Simulation summary

1. scandium bismuth oxide Sc3BiO6 (space group R3, No. 146), neutral scandium-site vacancy (VSc) (site 1 of 3), 40 atoms/cell: PBEsol (remark: doubtful) net spin moment of the cell 0.498 μB, largest spin moment on one atom 0.031 μB
2. Mg2ZrO4 (space group Imma), neutral Zr vacancy, 28-atom cell: PBEsol net spin moment of the cell 4 μB, largest spin moment on one atom 0.611 μB
3. magnesium zinc oxide Mg2ZnO3 (space group Immm, No. 71), neutral zinc-site vacancy (VZn), 30 atoms/cell: PBE net spin moment of the cell 1.974 μB, largest spin moment on one atom 0.161 μB
4. tungsten oxide WO3 (space group P-421m, No. 113), substitutional tantalum impurity at the tungsten site (TaW), 25% Ta substitution: PBE (remark: doubtful: the moment doesn't fit the electron count, so bands are partly filled on this k-mesh) net spin moment of the cell 0.555 μB, largest spin moment on one atom 0.121 μB